Computed values

Na2S4O6·2H2O (space group C2)
functional: r²SCAN
ΔHf: -1.29 eV per atom
measured: Na2S4O6(H2O)2 (phase not stated): formation enthalpy = -550 kcal/mol (298 K)

MoPb12S2 (space group R3m)
functional: r2SCAN+rVV10
ΔHf: -0.15 eV per atom

calcium pyrophosphate (Ca2P2O7) (space group C2/m)
functional: r²SCAN
ΔHf: -2.98 eV per atom
measured: Ca2P2O7 (phase not stated): formation enthalpy = -3338.8 kJ/mol (single crystal, 298 K)

sodium trifluorostannate (NaSnF3) (space group P6_3mc)
functional: GGA-PBEsol
ΔHf: -2.42 eV per atom

RbGaSe2 (space group C2/m)
functional: r²SCAN
ΔHf: -1.10 eV per atom

ammonia gallane (Ga(NH3)H3) (space group Pmn2_1)
functional: HSE06+D3
ΔHf: -0.17 eV per atom

Hg2SbF6 (space group C2/m)
functional: r2SCAN+D4
ΔHf: -2.03 eV per atom

Sn2SbTe (space group R-3m)
functional: r²SCAN
ΔHf: -0.09 eV per atom

Mn2ZnAs2 (space group Cm)
functional: r²SCAN
ΔHf: -0.34 eV per atom

LaB2C6 (space group Pmmm)
functional: r²SCAN
ΔHf: -0.17 eV per atom

Cu2ZnSiS4 (space group Pc)
functional: r2SCAN+rVV10
ΔHf: -0.68 eV per atom

calcium zirconium borate (CaZr(BO3)2) (space group R-3)
functional: r²SCAN
ΔHf: -3.17 eV per atom

YAgBi2 (space group P4/nmm)
functional: r²SCAN
ΔHf: -0.51 eV per atom

YPdGa (space group Pnma)
functional: r²SCAN
ΔHf: -0.94 eV per atom

Li2Ba3Au4 (space group I4/mmm)
functional: r²SCAN
ΔHf: -0.66 eV per atom

BiAsTeS2 (space group R3m)
functional: r2SCAN+rVV10
ΔHf: -0.23 eV per atom

LiMoO3 (space group Pnma)
functional: r²SCAN
ΔHf: -2.18 eV per atom

lithium metatitanate (Li2TiO3) (space group Imm2)
functional: r²SCAN
ΔHf: -2.84 eV per atom
measured: Li2TiO3 (A): formation enthalpy = -1670.7 kJ/mol (298 K)

In4SnSe4 (space group Pa-3)
functional: r2SCAN+rVV10
ΔHf: -0.60 eV per atom

AlSiSe (space group R-3m)
functional: r2SCAN+rVV10
ΔHf: -0.57 eV per atom

TiFeCoAl (space group P4/nmm)
functional: r²SCAN
ΔHf: -0.46 eV per atom

Ruddlesden-Popper SrLa2Al2O7
functional: r²SCAN
ΔHf: -3.51 eV per atom

YAgO2 (space group R-3m)
functional: r²SCAN
ΔHf: -2.48 eV per atom

lutetium oxychloride (LuOCl) (space group P4/nmm)
functional: r2SCAN+D4
ΔHf: -3.38 eV per atom
measured: LuOCl (phase not stated): formation enthalpy = -227 kcal/mol (298 K)